Simulation summary

1. tetragonal copper monoxide in P4₂/mmc, #131, neutral oxygen monovacancy (VO), 32-atom cell: r²SCAN DOS near EF (about ±0.4 eV) 0.558 states/eV per atom
2. monoclinic TaVO₅ in P2₁/m, #11, (010) face, 9.3 Å film: HSE VBM depth below vacuum 7.38 eV
3. rhombohedral WCo₂Ni₂Si₇ in R3m, #160: GGA-PBEsol unit-cell edge length a 3.774 angstrom, c-axis length 38.25 angstrom
4. monoclinic BiSbS₃ in C2/m, #12: GLLB-SC computed VBM–CBM gap 1.25 eV